Computed values

LiBiBr₄ (C2/m, No. 12) was studied in PBE+D3(BJ), where its average Br-site bond length (3 nearest neighbors) equals 2.823 Å.